Computed values

crystal, system, functional, remark, result
"(Sc, V) co-doped monoclinic HfO2 (P21/c) with 9.38% Sc and 9.38% V on the cation sites", "zero external stress, random alloy modelled by one Hf26Sc3V3O64 SQS", r²SCAN+rVV10, -, "orientationally averaged static dielectric constant, clamped cell 21.8; smallest eigenvalue of the static εr tensor at zero strain change 16.4; intermediate principal static dielectric constant (strain-clamped) 23.5; highest principal component of the static clamped-strain permittivity 25.4"
tetragonal (P42/nmc) Hf0.5Zr0.5O2 co-doped with 9.38 at.% La and 9.38 at.% V (cation basis), "zero external stress, random alloy modelled by one Hf13Zr13La3V3O64 SQS", r²SCAN+rVV10, "this method missed its lab check; the tetragonal cell is distorted, and is tetragonal only on average", "orientationally averaged static dielectric constant, clamped cell 34.7; smallest eigenvalue of the static εr tensor at zero strain change 25.0; intermediate principal static dielectric constant (strain-clamped) 35.3; highest principal component of the static clamped-strain permittivity 43.9"
monoclinic (P21/c) ZrO2 with Sr on 6.25% of the cation sites and Ta on 12.5% of the cation sites, "stress-free, one quasi-random Zr26Ta4Sr2O64 cell", GGA-PBEsol, -, "orientationally averaged static dielectric constant, clamped cell 21.9; smallest eigenvalue of the static εr tensor at zero strain change 17.5; intermediate principal static dielectric constant (strain-clamped) 23.1; highest principal component of the static clamped-strain permittivity 25.1"
perovskite CaTiO3 with 1 La for Ca and 1 Sc for Ti in 8 formula units, "one quasi-random cell, stress-free, space group P1, pseudocubic axes a ≤ b ≤ c, single domain at 0 K and fixed strain", r²SCAN+rVV10 with PBEsol's Born charges and ε∞, "this method missed its lab check; the perovskite cell's tilts and polarity may come from its cation order; a very soft mode makes the permittivity uncertain along one axis; functionals disagree on how polar it is; the cell is polar, so this may be a frozen ferroelectric's response; r2SCAN+rVV10 overestimates undoped CaTiO3's permittivity", directionally averaged static relative permittivity εr 321; static κ along the a axis 640; static relative permittivity along the b axis 185; static relative permittivity along the c axis 136
HfO2 (polar orthorhombic Pca2₁) doped with Na on 6.25% of the cation sublattice and charge-balanced by vacancies on 4.69% of O sites, "zero external stress, random alloy modelled by one Hf30Na2O61 SQS", HSE, the polar phase is strongly distorted, "orientationally averaged static dielectric constant, clamped cell 23.6; ε11^S (static, a = long axis) 19.5; static dielectric constant along b at fixed strain 22.6; clamped static relative permittivity along the polar axis c 28.7"
tetragonal (P42/nmc) ZrO2 co-doped with 6.25 at.% Ca and 12.5 at.% Ta (cation basis), "zero external stress, random alloy modelled by one Zr26Ta4Ca2O64 SQS", r²SCAN+rVV10, "this method missed its lab check; the cell is held, and may deform if free; linear only in small fields; functionals disagree widely", "orientationally averaged static dielectric constant, clamped cell 63.5; smallest eigenvalue of the static εr tensor at zero strain change 21.2; intermediate principal static dielectric constant (strain-clamped) 64.9; highest principal component of the static clamped-strain permittivity 104.4"